HSE06 on r²SCAN geometries predicts that an O atom (bonded to 2 In and 2 Zn; 3.71 Å from the defect) at an O vacancy with one H 3.0 Å away (charge -1; as H on metal; the missing O was bonded to 1 In, 1 Ga and 1 Zn; the metals nearest to the vacant site are Zn at 1.6 Å, In at 2.0 Å, Ga at 2.5 Å, Zn at 3.1 Å and Zn at 3.5 Å) in a-InGaZnO4 model prepared by cooling at 270 K/ps (remark: such values missed their lab check; a learned potential made the glass; it may ionize in a larger cell; metals trap two of the electrons, and in HSE06 such forms are almost never as stable as charge +1; includes a lasting rearrangement of the glass) has a quadrupole coupling C_Q of ¹⁷O of -2.89 MHz.
DFT-r2SCAN gives an O atom (bonded to 1 In and 2 Ga at 1.83 to 2.17 Å) in a-InGaO (In:Ga = 1:2) (non-defective cell, melt-quench realization 7) (remark: such values missed their lab check; a learned potential made the glass; the sign means little, as η is near 1) a quadrupole coupling C_Q of ¹⁷O of 4.98 MHz and a field-gradient asymmetry η of 0.96.
DFT-r2SCAN predicts that an O atom (bonded to 3 In at 2.05 to 2.08 Å) in amorphous In-Zn oxide (In:Zn = 2:1) (defect-free, quenched sample 8) (remark: such values missed their lab check; a learned potential made the glass) has a quadrupole coupling C_Q of ¹⁷O of 5.90 MHz and a field-gradient asymmetry η of 0.35.
DFT-r2SCAN gives an O atom (bonded to 2 In, 1 Ga and 1 Zn; 3.46 Å from the defect) at an O vacancy holding one H (charge +1; as H on metal; the missing O was bonded to 2 In and 1 Ga; nearest metals In at 1.9 Å, In at 2.1 Å, Ga at 2.8 Å, Zn at 3.3 Å and Ga at 3.4 Å) in amorphous 1:3:2 indium-gallium-zinc oxide (remark: such values missed their lab check; a learned potential made the glass) a quadrupole coupling C_Q of ¹⁷O of -2.81 MHz and a field-gradient asymmetry η of 0.25.
HSE06 on r²SCAN geometries gives an O atom (bonded to 2 In, 1 Ga and 1 Zn; to 2 In and 1 Ga without the defect; 3.84 Å from the defect) at interstitial H (charge +1; as a hydroxyl; nearest metals Zn at 2.4 Å, In at 2.5 Å, Zn at 2.5 Å, Ga at 2.6 Å and Zn at 2.7 Å) in amorphous 3:2:1 indium-gallium-zinc oxide (remark: such values missed their lab check; a learned potential made the glass) a quadrupole coupling C_Q of ¹⁷O of -1.63 MHz.
HSE06 on r²SCAN geometries gives an O atom (bonded to 4 Zn; 2.58 Å from the defect) at an O vacancy (charge +2; the missing O was bonded to 1 Ga and 3 Zn; nearest metals Zn at 2.2 Å, Zn at 2.4 Å, Zn at 2.8 Å, Ga at 2.9 Å and Ga at 3.1 Å) in amorphous Ga-Zn oxide (Ga:Zn = 1:5) (remark: such values missed their lab check; a learned potential made the glass; includes a lasting rearrangement of the glass) a quadrupole coupling C_Q of ¹⁷O of -2.72 MHz.
DFT-r2SCAN gives an O atom (of a hydroxyl; neighbours In at 2.23 Å (which has 6 O), In at 2.26 Å (6 O), In at 2.48 Å (6 O); H at 0.977 Å; 0.98 Å from the defect) at interstitial H (charge -1; as a hydroxyl; nearest metals In at 2.4 Å, In at 2.7 Å, In at 2.8 Å, Ga at 2.9 Å and In at 3.4 Å) in amorphous 10:1:1 indium-gallium-zinc oxide (remark: such values missed their lab check; a learned potential made the glass; the structure isn't a minimum in HSE06; it may ionize in a larger cell; metals trap two of the electrons, and in HSE06 such forms are almost never as stable as charge +1; includes a lasting rearrangement of the glass) a quadrupole coupling C_Q of ¹⁷O of -4.94 MHz and a field-gradient asymmetry η of 0.71.
LAK on r²SCAN geometries gives an O atom (bonded to 3 In and 1 Zn; 2.91 Å from the defect) at an O vacancy holding two H (charge +2; as one H on metal and a hydroxyl; the missing O was bonded to 1 In and 2 Ga; nearest metals Ga at 1.9 Å, In at 2.1 Å, Ga at 2.5 Å, In at 3.1 Å and Ga at 3.5 Å) in amorphous In-Ga-Zn oxide (In:Ga:Zn = 2:3:1) (remark: such values missed their lab check; a learned potential made the glass) a quadrupole coupling C_Q of ¹⁷O of -2.09 MHz.
HSE06 on r²SCAN geometries gives an O atom (bonded to 1 In and 2 Ga at 1.85 to 2.18 Å) in amorphous In-Ga oxide (In:Ga = 1:1) (defect-free, quenched sample 7) (remark: such values missed their lab check; a learned potential made the glass; the sign means little, as η is near 1) a quadrupole coupling C_Q of ¹⁷O of 2.63 MHz.
DFT-r2SCAN predicts that an O atom (bonded to 1 Ga and 3 Zn; 3.34 Å from the defect) at an O vacancy (charge 0; the missing O was bonded to 1 Ga and 3 Zn; nearest metals Ga at 1.4 Å, Zn at 2.0 Å, Zn at 2.4 Å, Zn at 2.5 Å and Ga at 3.4 Å) in a-GaZnO (Ga:Zn = 1:2) (remark: such values missed their lab check; a learned potential made the glass; includes a lasting rearrangement of the glass) has a quadrupole coupling C_Q of ¹⁷O of 2.67 MHz and a field-gradient asymmetry η of 0.83.
LAK on r²SCAN geometries predicts that an O atom (bonded to 3 In and 1 Zn; 2.58 Å from the defect) at an O vacancy with one H 2.5 Å away (charge -1; as H on metal; the missing O was bonded to 3 In; the metals nearest to the vacant site are In at 1.9 Å, In at 2.2 Å, In at 2.4 Å, In at 2.5 Å and Ga at 3.6 Å) in amorphous In-Ga-Zn oxide (In:Ga:Zn = 5:1:6) (remark: such values missed their lab check; a learned potential made the glass; it may ionize in a larger cell; metals trap two of the electrons, and in HSE06 such forms are almost never as stable as charge +1; includes a lasting rearrangement of the glass) has a quadrupole coupling C_Q of ¹⁷O of -2.07 MHz.
DFT-r2SCAN gives an O atom (bonded to 1 In and 3 Zn; 1.83 Å from the defect) at interstitial H (charge +1; as a hydroxyl; nearest metals Zn at 2.5 Å, Zn at 2.6 Å, Zn at 2.6 Å, In at 2.6 Å and In at 2.8 Å) in a-InZnO (In:Zn = 1:1) (remark: such values missed their lab check; a learned potential made the glass) a quadrupole coupling C_Q of ¹⁷O of -3.10 MHz and a field-gradient asymmetry η of 0.33.
HSE06 on r²SCAN geometries gives an O atom (bonded to 2 Ga and 1 Zn; 1.65 Å from the defect) at interstitial H (charge -1; as a hydroxyl; nearest metals Ga at 2.5 Å, Zn at 2.5 Å, Ga at 2.5 Å, Ga at 2.7 Å and Ga at 2.8 Å) in a-GaZnO (Ga:Zn = 2:1) (remark: such values missed their lab check; a learned potential made the glass; metals trap two of the electrons) a quadrupole coupling C_Q of ¹⁷O of -4.46 MHz.
HSE06 on r²SCAN geometries gives an O atom (bonded to 2 In and 2 Zn at 2.00 to 2.17 Å) in a-InZnO (In:Zn = 1:2) (non-defective cell, melt-quench realization 4) (remark: such values missed their lab check; a learned potential made the glass) a quadrupole coupling C_Q of ¹⁷O of -4.15 MHz.
DFT-r2SCAN gives an O atom (bonded to 1 In, 1 Ga and 1 Zn at 1.81 to 2.10 Å) in amorphous 1:2:1 indium-gallium-zinc oxide (non-defective cell, melt-quench realization 8) (remark: such values missed their lab check; a learned potential made the glass; the sign means little, as η is near 1) a quadrupole coupling C_Q of ¹⁷O of 3.24 MHz and a field-gradient asymmetry η of 0.96.
LAK on r²SCAN geometries predicts that an O atom (bonded to 2 Ga and 1 Zn; 3.60 Å from the defect) at interstitial H (charge -1; as a hydroxyl; nearest metals Zn at 2.5 Å, Zn at 2.5 Å, In at 2.7 Å, Ga at 2.7 Å and Zn at 3.2 Å) in amorphous 2:1:3 indium-gallium-zinc oxide (remark: such values missed their lab check; a learned potential made the glass; it may ionize in a larger cell; metals trap two of the electrons, and in HSE06 such forms are almost never as stable as charge +1) has a quadrupole coupling C_Q of ¹⁷O of 5.34 MHz.
DFT-r2SCAN gives an O atom (bonded to 3 Zn; 3.63 Å from the defect) at an O vacancy (charge +2; the missing O was bonded to 2 Ga and 1 Zn; nearest metals Ga at 1.6 Å, Ga at 2.0 Å, Zn at 2.4 Å, Ga at 3.3 Å and Zn at 3.3 Å) in amorphous 1:3:6 indium-gallium-zinc oxide (remark: such values missed their lab check; a learned potential made the glass; includes a lasting rearrangement of the glass) a quadrupole coupling C_Q of ¹⁷O of 3.69 MHz and a field-gradient asymmetry η of 0.49.
DFT-r2SCAN gives an O atom (of a hydroxyl; neighbours Ga at 1.84 Å (which has 4 O), In at 2.15 Å (6 O); H at 0.987 Å; 0.99 Å from the defect) at interstitial H (charge +1; as a hydroxyl; nearest metals Ga at 2.2 Å, Ga at 2.5 Å, In at 2.6 Å, Ga at 2.8 Å and Ga at 3.0 Å) in amorphous In-Ga oxide (In:Ga = 1:5) (remark: such values missed their lab check; a learned potential made the glass) a quadrupole coupling C_Q of ¹⁷O of 6.07 MHz and a field-gradient asymmetry η of 0.70.
LAK on r²SCAN geometries gives an O atom (bonded to 2 In and 2 Zn; 3.20 Å from the defect) at interstitial H (charge -1; as a hydroxyl; nearest metals Zn at 2.5 Å, In at 2.6 Å, In at 2.6 Å, Ga at 2.6 Å and In at 2.9 Å) in amorphous 3:1:1 indium-gallium-zinc oxide (remark: such values missed their lab check; a learned potential made the glass; metals trap two of the electrons, and in HSE06 such forms are almost never as stable as charge +1; includes a lasting rearrangement of the glass) a quadrupole coupling C_Q of ¹⁷O of 2.57 MHz.
HSE06 on r²SCAN geometries predicts that an O atom (bonded to 2 Ga and 1 Zn; 3.19 Å from the defect) at an O vacancy (charge +2; the missing O was bonded to 4 Zn; nearest metals Zn at 2.2 Å, Zn at 2.5 Å, Zn at 2.6 Å, Ga at 3.3 Å and Ga at 3.6 Å) in amorphous 1:1:2 indium-gallium-zinc oxide (remark: such values missed their lab check; a learned potential made the glass) has a quadrupole coupling C_Q of ¹⁷O of 6.32 MHz.
HSE06 on r²SCAN geometries predicts that an O atom (bonded to 1 In and 3 Zn; 3.49 Å from the defect) at an O vacancy (charge 0; the missing O was bonded to 1 In and 3 Zn; nearest metals Zn at 1.8 Å, Zn at 1.9 Å, In at 2.2 Å, Zn at 2.8 Å and Zn at 3.4 Å) in a-InZnO (In:Zn = 1:3) (remark: such values missed their lab check; a learned potential made the glass) has a quadrupole coupling C_Q of ¹⁷O of -2.90 MHz.
LAK on r²SCAN geometries predicts that an O atom (bonded to 1 In and 2 Ga; 3.99 Å from the defect) at interstitial H (charge +1; as a hydroxyl; nearest metals Ga at 2.3 Å, Zn at 2.4 Å, Zn at 2.4 Å, Ga at 2.7 Å and Ga at 3.0 Å) in amorphous In-Ga-Zn oxide (In:Ga:Zn = 1:4:1) (remark: such values missed their lab check; a learned potential made the glass) has a quadrupole coupling C_Q of ¹⁷O of 5.22 MHz.
DFT-r2SCAN predicts that an O atom (neighbours In at 2.09 Å (which has 5 O), In at 2.12 Å (6 O), In at 2.20 Å (5 O), In at 2.39 Å (5 O); 2.7 Å from the defect) at interstitial H (charge -1; as H on metal; nearest metals In at 1.8 Å, In at 2.3 Å, In at 2.4 Å, In at 3.6 Å and In at 3.7 Å) in a-InZnO (In:Zn = 5:1) (remark: such values missed their lab check; a learned potential made the glass; usually not the lowest form at this charge; includes a lasting rearrangement of the glass) has a quadrupole coupling C_Q of ¹⁷O of -1.50 MHz and a field-gradient asymmetry η of 0.78.
DFT-r2SCAN gives an O atom (bonded to 3 In and 1 Ga; 2.86 Å from the defect) at an O vacancy (charge 0; the missing O was bonded to 2 In and 2 Ga; nearest metals Ga at 1.6 Å, In at 2.1 Å, Ga at 2.2 Å, In at 2.4 Å and Ga at 3.4 Å) in a-InGaO (In:Ga = 2:1) (remark: such values missed their lab check; a learned potential made the glass; the structure isn't a minimum in HSE06) a quadrupole coupling C_Q of ¹⁷O of -2.59 MHz and a field-gradient asymmetry η of 0.72.